BaB$_{2}$O$_{3}$F$_{2}$ [#157]
functional: r²SCAN, static, by perturbation theory
d$_{powder}$(ω = 0): 1.23 pm/V
largest zero-frequency second-harmonic coefficient d for co-polarized fields: 2.39 pm/V

orthorhombic BeSiN$_{2}$
functional: r²SCAN, static, by perturbation theory
d$_{powder}$(ω = 0): 1.11 pm/V
largest zero-frequency second-harmonic coefficient d for co-polarized fields: 1.36 pm/V

Ca$_{3}$B$_{2}$O$_{4}$F$_{4}$ [#5]
functional: r²SCAN, static, by perturbation theory
d$_{powder}$(ω = 0): 0.47 pm/V
largest zero-frequency second-harmonic coefficient d for co-polarized fields: 0.88 pm/V

ZnS [Pmn21]
functional: r²SCAN, static, by perturbation theory
d$_{powder}$(ω = 0): 2.95 pm/V
largest zero-frequency second-harmonic coefficient d for co-polarized fields: 5.85 pm/V